First-principles data

Crystal	Symmetry	Case	Theory	Result	experiment
CsYMo2O8	P-3m1	-	HSE06	computed band gap 5.7 eV	-
Nb5NiAuGa	Fmmm	-	r²SCAN	net moment 0.0 μB/atom	-
TcNiO3	R-3	-	r²SCAN	density 6.60 g/cm³; energy above competing phases 16 meV/atom; cohesive energy 5.34 eV/atom	-
Ga3AuSr2	P-6m2	-	r²SCAN	density 6.23 g/cm³; energy above competing phases 16 meV/atom; states at Fermi level 0.74 per eV per atom	-
CsFeO2	P212121	transition: Néel	r2SCAN linear response	Curie-Weiss temperature by linear response -1577 K; magnon bandwidth by linear response 190 meV; magnon speed by linear response 61.5 km/s	-
AuScSi	P-6m2	-	r2SCAN+rVV10	net moment 0.0 μB/atom	-
PdCl2	R-3	-	PBE	density 3.26 g/cm³; energy above competing phases -541 meV/atom; cohesive energy 2.73 eV/atom	PdCl2 (phase not stated): cohesive energy = 2.83 eV per atom (heats of formation); PdCl2 (rhombic, Pnnm): density = 4 g/cm³
SnPdS	P213	-	PBE	energy of formation -0.5 eV/atom	-
LiK2As3Te3O18	P3	-	r2SCAN+rVV10	net moment 0.0 μB/atom	-
CoFe3YLu	R3m	-	r²SCAN	largest atomic moment 2.64 μB; magnetisation 0.84 T; size of the spin polarisation at Fermi level 5 %; lead of parallel spins over the best other order 156 meV per magnetic atom	-
PaTaO5	Pma2	-	r²SCAN	net moment 0.0 μB/atom	-
CmFe4P12	Im-3	-	r²SCAN	volume 14 Å³/atom	-
MoSi2-type AlAu2	-	-	r²SCAN	net moment 0.0 μB/atom	-
CuY2KSe4	Cmcm	-	r²SCAN	net moment 0.0 μB/atom	-
Zr2IBr3	Pmn21	-	r2SCAN+rVV10	volume 28 Å³/atom	-
VLiF3	R32	-	r2SCAN+rVV10	net moment 0.0 μB/atom	-